In-Ga-Zn oxide (amorphous, 2:3:1 metal atomic ratio), In atom (bonded to 5 O; 3.98 Å from the defect) at an O vacancy (charge +2; the missing O was bonded to 1 In and 2 Ga; nearest metals Ga at 2.0 Å, In at 2.0 Å, Ga at 3.0 Å, Ga at 3.1 Å and Ga at 3.5 Å) by LAK on r2SCAN geometries (remark: such values missed their lab check, which had only other elements; a learned potential made the glass) => ¹¹⁵In quadrupolar coupling constant C_Q 154 MHz
a 6-atom Nb cluster on hydroxylated monoclinic HfO2(-111), with 2.3 terminal OH and 2.3 bridging OH per nm², lowest form found, unreacted with the surface by rev-vdW-DF2 (remark: the same calculation in r2SCAN+rVV10 missed its lab check; rests on an intact structure that is metastable against reacting with the surface) => Eb/n relative to isolated adatoms (positive = attractive) 2.30 eV, ΔE for detaching one adatom to infinite separation on the surface 2.67 eV, E_f/atom, referenced to the bulk metal 2.06 eV, fragmentation energy, N → 4 + 2 atoms, both fragments adsorbed 3.05 eV, fragmentation energy, N → 3 + 3 atoms, both fragments adsorbed 3.84 eV
aniline adsorbed on Ge(111), with one Cl on each top Ge atom, coverage 0.80 per nm², intact by r2SCAN+rVV10 => net Bader charge of the adsorbate 0.07 e, adsorption-induced change in vacuum level, ΔE_vac 0.10 eV
amorphous In2O3, In atom (bonded to 5 O; 2.33 Å from the defect) at an O vacancy with one H 3.3 Å away (charge -1; as H on metal; the missing O was bonded to 3 In; the metals nearest to the vacant site are In at 1.4 Å, In at 1.9 Å, In at 2.3 Å, In at 3.1 Å and In at 3.8 Å) by LAK on r2SCAN geometries (remark: such values missed their lab check, which had only other elements; a learned potential made the glass; metals trap two of the electrons, and in HSE06 such forms are almost never as stable as charge +1) => ¹¹⁵In quadrupolar coupling constant C_Q -227 MHz
zinc-blende InP in #216, substitutional Tc on the In site (Tc_{In}), minimum-energy configuration at every charge state by DD-r2SCAN => relaxation volume in charge state 0 -15.2 Å3, rate of change of formation energy with (001) in-plane biaxial tensile strain at charge 0 61 meV/%, slope of defect formation energy vs. axial tensile strain, uniaxial stress in the [110] direction, q = 0 30 meV/%
In-Ga-Zn oxide (amorphous, 3:1:1 metal atomic ratio), Zn atom (bonded to 4 O; 3.75 Å from the defect) at an O vacancy (charge 0; the missing O was bonded to 1 In and 2 Ga; nearest metals In at 1.4 Å, Ga at 1.8 Å, Ga at 2.3 Å, In at 3.5 Å and In at 3.5 Å) by r²SCAN (remark: not checked against measurements; a learned potential made the glass; it may ionize in a larger cell; with the core hole its sign may differ) => initial-state zinc 1s core-electron binding energy minus its mean value in the film without defects -0.21 eV, Zn 1s binding energy shift without final-state effects, relative to the same atom in the absence of the defect 0.04 eV
cycloocta-1,5-diene on Ir(100), cod: 1,5-cyclooctadiene by detailed balance with unit sticking on optB88-vdW//rev-vdW-DF2 (remark: the same calculation in rev-vdW-DF2 missed its lab check on binding energies) => base-10 logarithm of the desorption rate constant in s⁻¹ at 200 °C -10.1, base-10 logarithm of the desorption rate constant in s⁻¹ at 300 °C -5.0, base-10 logarithm of the desorption rate constant in s⁻¹ at 400 °C -1.5
EtSH adsorbed on bare rutile GeO2(110), coverage 0.93 per nm², intact by r2SCAN+rVV10 => surface preparation energy (distortion to the adsorption geometry) 0.49 eV, adsorbate strain energy (distortion/interaction analysis) 0.14 eV, adsorbate-surface interaction energy E_int at the adsorbed geometry -2.24 eV, nonlocal dispersion component of E_ads -0.41 eV